DFT results

* gas-phase dissociation GeMeI3 → GeMeI2 + I: CCSD(T)//ωB97X-D3(BJ) (remark: not checked against measurements) bond dissociation energy at 0 K 2.58 eV
* the gas-phase dissociation AlH3(OH2) → AlH3 + H2O: B2GP-PLYP-D3(BJ)//ωB97X-D3(BJ) (remark: not checked against measurements) bond dissociation energy at 0 K 0.73 eV